Simulation summary

Crystal & System & Method & Remark & Most stable defect charge state with the Fermi energy at the valence-band maximum of InP [e] & Stable defect charge state at E_F = E_C of InP [e] \\
\hline
In dangling-bond defect (two In–P back bonds, one In–O) in the interfacial region of Al2O3 on In-terminated InP(001) & 0.4 Å into the InP from interface 1, the upper cation-terminated (001) face of InP against Al2O3 & HISS & one site in one model; shallow levels aren't counted; includes a wider rearrangement of the stack & 1 & 0.00 \\
phosphorus on the indium site near the HfO2/InP(001) interface (In-terminated InP) & 3.6 Å into the InP from interface 1, the upper cation-terminated (001) face of InP against HfO2, at a site bonded to 4 P & TASK & one site in one model; shallow levels aren't counted; includes a wider rearrangement of the stack; its depth differs with its charge & 2 & 0.00 \\